DFT results

Compound  Space group  Functional  Result
La2AsTe  P4/mmm  SevenNet-0 (machine-learned potential)  elastic constant C44 9.22 GPa; Poisson's ratio (Hill average) 0.335; longitudinal speed of sound in a polycrystal 3.644 km/s; transverse speed of sound in a polycrystal 1.816 km/s; elastic Debye temperature 191.7 K
Al1 Cu1 Mg1 Ni1  F$\bar{4}$3m  HSE  elastic constant C44 81.21 GPa; Poisson's ratio (Hill average) 0.285; longitudinal speed of sound in a polycrystal 5.865 km/s; transverse speed of sound in a polycrystal 3.214 km/s; elastic Debye temperature 449.5 K
Co1 In1 Ni2 Sb1  P3m1  PET-OMat-S (machine-learned potential)  elastic constant C44 52.01 GPa; Poisson's ratio (Hill average) 0.327; longitudinal speed of sound in a polycrystal 4.669 km/s; transverse speed of sound in a polycrystal 2.365 km/s; elastic Debye temperature 315.1 K
Ru1 Ti2 Zr1  P4mm  PET-OMAD-S (machine-learned potential)  elastic constant C44 55.33 GPa; Poisson's ratio (Hill average) 0.320; longitudinal speed of sound in a polycrystal 5.239 km/s; transverse speed of sound in a polycrystal 2.697 km/s; elastic Debye temperature 351.8 K
Ca1 Sb1  P6$_3$/mmc  GGA-PBEsol  elastic constant C44 25.28 GPa; Poisson's ratio (Hill average) 0.291; longitudinal speed of sound in a polycrystal 3.972 km/s; transverse speed of sound in a polycrystal 2.157 km/s; elastic Debye temperature 226.8 K
NaGeSb  P3m1  GGA-PBEsol  elastic constant C44 12.44 GPa; Poisson's ratio (Hill average) 0.251; longitudinal speed of sound in a polycrystal 3.502 km/s; transverse speed of sound in a polycrystal 2.020 km/s; elastic Debye temperature 221.8 K
Ag2 Ge1 Hg1 S4  I$\bar{4}$2m  PET-OMAD-S (machine-learned potential)  elastic constant C44 22.79 GPa; Poisson's ratio (Hill average) 0.379; longitudinal speed of sound in a polycrystal 3.869 km/s; transverse speed of sound in a polycrystal 1.707 km/s; elastic Debye temperature 203.4 K
AuPd2In  P4/mmm  PET-OMAD-S (machine-learned potential)  elastic constant C44 74.85 GPa; Poisson's ratio (Hill average) 0.352; longitudinal speed of sound in a polycrystal 4.071 km/s; transverse speed of sound in a polycrystal 1.946 km/s; elastic Debye temperature 257.5 K
Cd2 Pb2 S1 Se3  R3m  SevenNet-l3i5 (machine-learned potential)  elastic constant C44 23.62 GPa; Poisson's ratio (Hill average) 0.340; longitudinal speed of sound in a polycrystal 3.212 km/s; transverse speed of sound in a polycrystal 1.583 km/s; elastic Debye temperature 178.7 K
Au1 Cu1 In4  P4/mmm  PET-OMat-S (machine-learned potential)  elastic constant C44 23.66 GPa; Poisson's ratio (Hill average) 0.315; longitudinal speed of sound in a polycrystal 3.119 km/s; transverse speed of sound in a polycrystal 1.622 km/s; elastic Debye temperature 189.3 K
As3 Ga7 N1 P3  R3m  PET-OMat-S+D3(BJ) (machine-learned potential)  elastic constant C44 37.97 GPa; Poisson's ratio (Hill average) 0.268; Vickers hardness (empirical estimate) 6.363 GPa; longitudinal speed of sound in a polycrystal 5.235 km/s; transverse speed of sound in a polycrystal 2.949 km/s; elastic Debye temperature 359.4 K
Ca2 Lu1 S3  P$\bar{3}$m1  PET-OMat-S (machine-learned potential)  elastic constant C44 55.88 GPa; Poisson's ratio (Hill average) 0.223; longitudinal speed of sound in a polycrystal 5.308 km/s; transverse speed of sound in a polycrystal 3.170 km/s; elastic Debye temperature 374.1 K